Computed values

As4Cu2ScY [P4mm] by DFT (r2SCAN) -> imaginary part of the interband dielectric function at 0.5 eV 31, imaginary part of the interband dielectric function at 0.75 eV 23, imaginary part of the interband dielectric function at 1 eV 15, imaginary part of the interband dielectric function at 1.25 eV 14, imaginary part of the interband dielectric function at 1.5 eV 17, imaginary part of the interband dielectric function at 2 eV 14
C2TeY2 [C2/c] by DFT (r2SCAN) -> imaginary part of the interband dielectric function at 3 eV 6.8, imaginary part of the interband dielectric function at 5 eV 7.1
AgPt4Sr2Zn3 [P-4m2] by DFT (r2SCAN) -> imaginary part of the interband dielectric function at 0.5 eV 40, imaginary part of the interband dielectric function at 0.75 eV 32, imaginary part of the interband dielectric function at 1 eV 46, imaginary part of the interband dielectric function at 1.25 eV 39, imaginary part of the interband dielectric function at 1.5 eV 25, imaginary part of the interband dielectric function at 2 eV 15
Au6GaAl [I4/mmm] by DFT (r2SCAN) -> imaginary part of the interband dielectric function at 3 eV 10, imaginary part of the interband dielectric function at 5 eV 4.8